DFT results

Formula; Space group; Method; Remark; Heat of formation [eV per atom]; experiment
TiAl; Cmcm; DFT (LDA); doubtful: it includes the strain energy of another functional's geometry; -0.4; TiAl (L10 (γ), P4/mmm): formation enthalpy = -75.3 kJ/mol (298 K)